Calculated properties

Crystal & Theory & Remark & Activation barrier from the adsorbed reactant [eV] & Energy of the transition state relative to the gas-phase reactant [eV] \\
\hline
reaction Al(CH3)2(Cp)* → Al(CH3)(Cp)* + CH3* on Al-terminated RuAl(100) & r2SCAN+rVV10//rev-vdW-DF2 & the same calculation in rev-vdW-DF2 missed its lab check & 0.79 & -0.80 \\